Simulation summary

At the DFT-PBEsol level, ZrNbRuC in P-6m2 shows a bulk modulus of 222 GPa.